We ran HSE06 on r2SCAN+rVV10 geometries on polar orthorhombic (Pca21) Hf0.5Zr0.5O2 with N on 3.12% of the anion sites and compensating vacancies on 1.56% of the O sites ((111) film at -2% biaxial strain, one quasi-random Hf16Zr16O61N2 cell, uniform polarization reversal with the polar and spacer layers swapping roles) and found that its calculated band gap (at the transition state) is 4.3 eV.

We ran r2SCAN+rVV10 on a shorted capacitor of tetragonal (P4mm) KNbO3 (001) between Pt(001) electrodes (16 cation planes thick, ending in NbO2 below and KO above, fcc Pt strained to fit the film, abrupt single-domain model, polarized toward the top interface, at the interface that the polarization points away from) (remark: not checked against measurements) and found that its distance from the film's outermost cations to the electrode's first plane is 2.21 Å, its buckling of the electrode's first plane is 0.00 Å, its Bader charge of the nearer half of the electrode is -0.45 e/nm², its mean Bader charge of the film's outermost O is -1.14 e and its greatest height of the film's O beyond its outermost cations is 0.03 Å.

When the reaction MeOH → OMe* + H* (dissociative adsorption) on bare GaN(10-10) (0.99 nm² cell) is calculated with ωB97M-V//r2SCAN+rVV10 (remark: not checked against measurements), the adsorption energy before reaction (negative if bound) is -1.23 eV, the reaction energy (from the separated reactants to the product) is -2.16 eV and the reaction energy (from the separated reactants to the product, at the best site found) is -2.44 eV.

We ran ωB97M-V/C-PCM//B3LYP-D4 on wet-etch cleavage of the Si-C bond of SiF3-CH2OH by HF2⁻ in water (cluster stand-in for an as-deposited or plasma-exposed low-k film) (explicit solvation by 3 further H2O, 1 mol dm⁻³ etchant, by an associative mechanism) (remark: this method missed its lab check) and found that its Gibbs energy of the reactant complex relative to the separated reactants (25 °C) is 26.0 kJ/mol, its Gibbs energy of the first intermediate relative to the separated reactants (adduct, 25 °C) is -19.7 kJ/mol, its Gibbs energy of the second transition state relative to the separated reactants (Si-F forms and H transfer, 25 °C) is 3.3 kJ/mol, its Gibbs energy of the second intermediate relative to the separated reactants (adduct, 25 °C) is 1.4 kJ/mol, its Gibbs energy of the third transition state relative to the separated reactants (Si-C breaks and H transfer, 25 °C) is 87.2 kJ/mol and its Gibbs energy of the product complex relative to the separated reactants (25 °C) is -132.6 kJ/mol.

We ran HSE06//r2SCAN+rVV10 on SrTiO3(001) (tetragonal, TiO2-terminated), bare before adsorption of 14.9 HCl per nm² (in-plane supercell area: 1.21 nm2) (remark: a rebuilt layer, which a real surface needn't reach) and found that its highest occupied level of the slab's upper half (relative to vacuum) is -8.72 eV and its lowest unoccupied level of the slab's upper half (relative to vacuum) is -5.29 eV.

We ran r2SCAN+rVV10 on a shorted capacitor of polar (Pca21) ZrO2 (001) between Mo(110) electrodes (8 cation planes thick, bcc Mo strained to fit the film, abrupt single-domain model, polarization counted from cubic fluorite, with 1/2 N added for each outermost cation at its top interface, polarized away from the top interface, at the interface that the polarization points toward) (remark: not checked against measurements; the film reconstructed here) and found that its areal density of contacts from the film's O to the electrode's Mo is 11.3 per nm², its shortest length of contacts from the film's O to the electrode's Mo is 2.09 Å, its mean length of contacts from the film's O to the electrode's Mo is 2.16 Å, its areal density of contacts from the film's Zr to the electrode's Mo is 27.5 per nm², its shortest length of contacts from the film's Zr to the electrode's Mo is 2.80 Å and its mean length of contacts from the film's Zr to the electrode's Mo is 3.23 Å.

When Hg incorporated on the Hf sublattice in monoclinic HfO2 (charge -3, spin 1/2, about C1 symmetry, nucleus: O with 3 Hf at 2.07 to 2.16 Å, 2.64 Å from the atom with the most spin) is calculated with r2SCAN on HSE06 geometries (remark: this charge is never the stable one), the quadrupole coupling eQVzz/h of ¹⁷O is 0.48 MHz and the net spin on the atom (in its Voronoi cell) is 0.048 electrons.

We ran r2SCAN on an O atom (bonded to 1 Ga and 2 Zn; 2.78 Å from the defect) at an O vacancy holding one H (charge -1; as H on metal; the missing O was bonded to 2 In and 2 Zn; nearest metals In at 1.7 Å, In at 2.1 Å, Zn at 2.3 Å, Zn at 2.3 Å and In at 3.2 Å) in amorphous InGaZnO_x (In/Ga/Zn molar ratio 4/2/3) (remark: not checked against measurements; a learned potential made the glass; metals trap two of the electrons, and in HSE06 such forms are almost never as stable as charge +1; without the cell's charged background, about 0.2 eV higher per unit of positive charge; with the core hole its sign may differ) and found that its initial-state O 1s binding-energy shift (relative to its element's mean in the defect-free film) is -0.54 eV and its initial-state O 1s binding-energy shift (relative to the same atom without the defect) is -0.15 eV.

We ran HSE06 on r2SCAN geometries on a Zn atom (bonded to 4 O at 1.95 to 2.00 Å) in amorphous In-Ga-Zn oxide (In:Ga:Zn = 2:1:2) (defect-free, quenched sample 7) (remark: such values missed their lab check; a learned potential made the glass; the sign means little, as η is near 1) and found that its quadrupole coupling C_Q of ⁶⁷Zn is 12.9 MHz.

When an O atom (bonded to 1 Si at 1.66 Å and 1 Ta at 1.92 Å with an angle of 141°; 2.7 Å from the defect's centre; 2.2 Å into the amorphous SiO2 from the electrode's outer plane) at interstitial N (2.0 Å into the amorphous SiO2 from the electrode's outer plane) in a stack of TaN(001)/a-SiO2/TaN(001) (+4.0 O/nm²) is calculated with r2SCAN (remark: one small model of the interface; atoms move off their sites), the Bader charge of O (ground state) is -1.40 e and the gain of electrons on the atom with a core hole (in the bands within about 1 eV of the Fermi level) is -0.01.

When an In atom (bonded to 6 O at 2.09 to 2.40 Å) in amorphous In-Ga oxide (In:Ga = 2:1) (defect-free, quenched sample 3) is calculated with r2SCAN (remark: such values missed their lab check, which had only other elements; a learned potential made the glass), the quadrupole coupling C_Q of ¹¹⁵In is -180 MHz and the field-gradient asymmetry η is 0.30.

When a Ga atom (bonded to 4 O at 1.82 to 1.90 Å) in amorphous InGaZnO_x (In/Ga/Zn molar ratio 2/3/1) (sample 3, generated by quenching, no defect introduced) is calculated with r2SCAN (remark: such values missed their lab check; a learned potential made the glass; the sign means little, as η is near 1), the quadrupole coupling C_Q of ⁷¹Ga is 12.7 MHz and the field-gradient asymmetry η is 0.98.

When the reaction OH* + N2H4 → NHNH2* + H2O (surface group's replacement) on hydroxylated rutile SnO2(110) (4.7 terminal OH nm⁻², 4.7 bridging OH nm⁻²) (1.29 nm² simulation cell) is calculated with r2SCAN+rVV10 (remark: charge probably enters the slab's conduction band, so it's sensitive to the k-mesh and method; sensitive to the slab's thickness), the H-O distance at the transition state (a bond that the reaction forms) is 1.00 Å, the Sn-N distance at the transition state (a bond that the reaction forms) is 3.33 Å, the N-H distance at the transition state (a bond that the reaction breaks) is 1.64 Å, the Sn-O distance at the transition state (a bond that the reaction breaks) is 3.12 Å and the lower bound on the transition state's imaginary frequency is 127 cm-1.

We ran r2SCAN+rVV10 on rescaled r2SCAN geometries on Cl trapped at a vacancy of Pd in Pd2Si (P-62m) (the lowest of the inequivalent Pd sites, Cl next to 6 Pd and 5 Si, host Si displaced off the lattice sites) (remark: not checked against measurements) and found that its binding energy of interstitial Cl to the vacancy (positive if they attract, without zero-point energy) is 1.42 eV and its binding energy of interstitial Cl to the vacancy (positive if they attract, with zero-point energy from r2SCAN) is 1.43 eV.

When a surface Zr atom (bonded to 6 O, and to O of the adsorbate; 1.1 Å below the adsorbate-free surface's top heavy atom) beside reacted acetylacetone (enol) (split into C5H7O2 (on Zr) and H (on O)) on ZrO2(001) (monoclinic, hydroxylated, bridging OH at 7.5 nm⁻²) (adsorbed at a surface density of 0.93 × 10¹⁴ per cm²) is calculated with PBEsol ΔSCF on r2SCAN+rVV10 geometries (remark: its lab check passed, but had no case like this; its calibration, in a metal, may not carry over; other products may be lower; less sure for a transition metal in a compound), the core-level Zr 3d5/2 binding energy (from the vacuum level of the adsorbate-free surface, calibrated to one measured line) is 186.51 eV.

We ran transition-state theory on rev-vdW-DF2 on a single Zn adatom on TiN(111) with 1 ML of F occupying the sites of the next N layer (remark: the same calculation in r2SCAN+rVV10 missed its lab check on barriers; a barrier under about 0.01 eV isn't resolved; an idealized termination; the prefactor is assumed, and may be tenfold off; only a scale, as the barrier is under 3 kT) and found that its rate per path of hopping in the easiest direction (25 °C) is 6e+12 s⁻¹, its rate per path of hopping in the easiest direction (100 °C) is 7.5e+12 s⁻¹, its rate per path of hopping in the easiest direction (250 °C) is 1.1e+13 s⁻¹ and its rate per path of hopping in the easiest direction (400 °C) is 1.4e+13 s⁻¹.

When an In atom (neighbours O at 2.05, 2.08 and 2.13 Å; nearest metal Zn at 3.13 Å; 3.08 Å from the defect) with the most spin in its sphere at an O vacancy holding one H (charge 0; as H on metal; the missing O was bonded to 2 In and 2 Zn; nearest metals Zn at 1.8 Å, Zn at 2.1 Å, In at 2.5 Å, In at 2.8 Å and In at 3.1 Å) in amorphous In-Zn-O with In:Zn = 2:1 is calculated with r2SCAN (remark: not checked against measurements; a learned potential made the glass; it may ionize in a larger cell; this method's Ga and In couplings were 30 to 70% too small in two measured radicals; the isotropic part lacks core polarization; this form is never the stable one in HSE06), the isotropic ¹¹⁵In hyperfine coupling is 3968 MHz, the principal ¹¹⁵In hyperfine value (smallest in size) is 3889 MHz, the principal ¹¹⁵In hyperfine value (middle in size) is 3891 MHz and the principal ¹¹⁵In hyperfine value (largest in size) is 4124 MHz.

When the gas-phase dissociative ionization e⁻ + Pt(OH)(Me-amd) → Pt(OH)⁺ + Me-amd + 2 e⁻ (Me-amd: N,N'-dimethylacetamidinato) is calculated with ωB97M-V//ωB97X-D3(BJ) (remark: not checked against measurements), the thermochemical threshold energy at 0 K is 12.85 eV.

When the Si-O hydrolysis step in acidic wet etching of SiO2 (modeled by the SiF3-OSi(OH)3 cluster) with aqueous H3O⁺ (associative path, 1 extra explicit water, 1 M etchant) is calculated with ωB97M-V/C-PCM//B3LYP-D4 (remark: this method missed its lab check; a lower path may exist; with so few waters the barrier may be far off), the Gibbs energy barrier at 25 °C (largest rise from the reactants or any minimum reached first) is 113.5 kJ/mol and the log10 of the Eyring rate per bond in s⁻¹ (25 °C, 1 mol/L of etchant) is -7.1.

When the reaction Mg-O-H* + SiMe3(NMe2) → Mg-O-SiMe3* + HNMe2 (next cycle's ligand exchange; following O-H* + MgCp2 → O-Mg(C5H5)* + CpH and then O-Mg(C5H5)* + H2O → O-Mg(OH)* + CpH; the grafted Mg is bonded to two O and one OH of the surface) on (101) face of α-cristobalite (SiO2) bearing 4.9 single silanols (≡Si–OH) per square nanometre (computational cell spanning 1.63 nm^2) is calculated with HSE06-D3(BJ)//r2SCAN+rVV10 (remark: r2SCAN+rVV10 missed its lab check on barriers; a higher saddle may lie on the way; the reference surface relaxed to a lower form; the saddle covers only part of the step; the starting fragment isn't quite the equation's), the activation barrier (from the adsorbed state) is 0.64 eV and the transition-state energy (relative to the separated reactants) is -0.42 eV.

We ran optB86b-vdW on an antiparallel CdI2-type ZnI2 bilayer along the AbC AcB → AbC BaC sliding path (stacking notation starts at the bottom, capitals mark anions) (remark: not checked against measurements; sensitive to the choice of valence shells) and found that its interlayer binding energy is 16.83 meV/Å², its sliding barrier is 15.66 meV per unit cell, its sliding barrier per area is 1.114 meV/Å² and its peak interlayer shear stress is 242 MPa.

When a gain peak (mostly the antisymmetric C-H stretch of CH3 bonded to N; the 2nd highest in wavenumber of 4 such) in the infrared difference spectrum (after less before, reacting groups only, field normal to the surface, 20 cm-1 line width) of the step Hf(NMe2)4 → Hf(NMe2)3* + NMe2* on bare AlN(10-10) (0.9 nm² cell) is calculated with r2SCAN+rVV10 (remark: not checked against measurements; the product may have lower forms), the infrared intensity gained (per cell, as that of one line of the same height) is 34 km/mol.

We ran PBEsol on F randomly substituted for Ru in Al3Ru2 (I4/mmm) (concentration 15% on the ruthenium sublattice, 6.0 per 100 sites overall) (remark: many defects may have changed form on relaxing; not fully relaxed) and found that its root-mean-square displacement of the atoms from their lattice sites is 0.36 Å and its largest principal strain against the perfect crystal at equal volume (in any cell, uncertain by up to 2 points) is 0.5 %.

We ran HSE06//r2SCAN+rVV10 on the removal of one surface atom as InCl3(g) on initially clean amorphous InGaZnO4 after adsorption of 7.7 HCl/nm² (in-plane supercell area: 1.16 nm2) (remark: not checked against measurements; a rebuilt layer, which a real surface needn't reach; an upper bound; one patch of a glass that a learned potential made) and found that its removal energy (at the easiest site found, with any ligands taken from the surface) is 3.00 eV.

When K in an interstitial position in zinc-blende AlP (each chemical potential set to the energy per atom of the pure element) is calculated with r2SCAN with HSE06 band edges (remark: a lower state may be missing; not checked against measurements), the formation energy with Fermi level in mid gap is 3.36 eV and the most stable charge with Fermi level in mid gap is 1 e.

When the Si(OH)3-OSi(CH3)3 cluster (model of a silylated oxide or low-k film) undergoing Si-O bond scission by water with H3PO4 assistance in aqueous solution (explicit solvation by 3 further H2O, 1 mol dm⁻³ etchant, by an associative mechanism) is calculated with ωB97M-V/C-PCM//B3LYP-D4 (remark: this method missed its lab check), the Gibbs energy barrier at 25 °C (largest rise from the reactants or any minimum reached first) is 95.5 kJ/mol and the log10 of the Eyring rate per bond in s⁻¹ (25 °C, 1 mol/L of etchant) is -3.9.

When La on Rh's site in RhSi (Pnma) is calculated with r2SCAN (remark: not checked against measurements), the solution energy (against bulk La and bulk Rh) is 3.46 eV.

We ran DLPNO-CCSD(T)/CBS//B3LYP-D4 plus ωB97M-V/SMD solvation on S(O)2(OH)(OOH) + SiH(OH)(SiH3)2 → H2SO4 + SiH(OH)(SiH3)(OSiH3) (in water) (un-ionized molecules at 1 M in pure water, without explicit solvation) (remark: checked against only a few measurements) and found that its Gibbs energy of reaction at 25 °C is -556.3 kJ/mol.

We ran PBEsol ΔSCF on r2SCAN+rVV10 geometries on an N atom (in C2H6N; bonded to 2 C, and to 2 Ni of the surface) of the adsorbed product of the step Ti(NMe2)4 → Ti(NMe2)3* + NMe2* on pristine nickel (111) substrate (adsorbed at a surface density of 1.20 × 10¹⁴ per cm²) (remark: its lab check passed, but had no case like this; the product may have lower forms) and found that its core-level N 1s binding energy (from the Fermi level, calibrated to one measured line) is 398.33 eV.

When planar-constrained layered-hexagonal AlN:As (As on 8.33% of anion sites) (Al48N44As4 supercell, zero stress) is calculated with r2SCAN+rVV10, the mean Bader charge of Al is 2.51 e, the mean Bader charge of N is -2.52 e and the mean Bader charge of As is -2.33 e.

When an ordered monolayer of the carboxylic acid C13H10O2 (R-COOH → RCOO* + ½ H2, R = biphenyl-4-yl) on pristine (111) facet of Ag (surface density 3.47 molecules per nm², 1 in each cell) is calculated with BEEF-vdW on rev-vdW-DF2 geometries (remark: not checked against measurements), the reaction energy per molecule (from the uncoated surface and the gas, negative if favourable) is -0.47 eV and the work function of the uncoated surface is 4.63 eV.

We ran RPBE on Sb diffusion in the Ru bulk (remark: the same calculation in r2SCAN missed its lab check) and found that its migration barrier of the pair of substitutional Sb and a vacancy on Ru sites is 2.37 eV.